Formula; Space group; Case; Theory; Remark; Result
rhombohedral Ga4AlN2P3(11-20) surface; R3m; 3.6 Å thick; hybrid DFT (HSE06); -; ionization potential 6.33 eV
WTiMo2S8; P3m1; Nb substituting for Mo (site 1 of 2), 1 in 6; DFT (PBEsol); -; density of states within about 0.4 eV of the Fermi level 0.212 states/eV per atom
Pt2CuAl; P4/mmm; Ag substituting for Cu, 1 in 8; hybrid DFT (HSE06); -; substitution energy 0.95 eV
Ta4W3Mo; Pmmm; neutral Ta vacancy (next to 8 W), 32-atom cell, from the pure elements; rev-vdW-DF2; doubtful: it includes the strain energy of another functional's geometry; formation energy 5.01 eV
YSc2Ni3; -; (110)-oriented film, ~9 Å thick; DFT (r2SCAN); -; density of states within about 0.2 eV of the Fermi level 0.623 states/eV per atom
tetragonal Ti5RhSb2; I4/mcm; -; DFT (PBEsol); -; density of states within about 0.4 eV of the Fermi level 1.239 states/eV per atom
cubic VOs; Pm-3m; neutral vacancy on the Os sublattice, 32-atom simulation cell; SCAN+rVV10; -; "density of states within about 0.4 eV of the Fermi level 0.826 states/eV per atom; spin polarisation near the Fermi level 43.13 %; net spin moment of the cell 10.71 μB; largest spin moment on one atom 0.973 μB"
monoclinic ordered AlAs0.375Sb0.625; Pm; neutral vacancy on the Al sublattice (site 4 of 6), 64-atom simulation cell; DFT (r2SCAN); -; "mean outward shift of the defect site's first shell of neighbours -0.228 Å; largest shift of a host atom 0.466 Å"